DFT results

At the r²SCAN level, Ir8O in No. 166 shows a compression modulus of 286 GPa.
At the r²SCAN level, Lu12Zr10GeSiO42 in No. 8 shows a compression modulus of 108 GPa.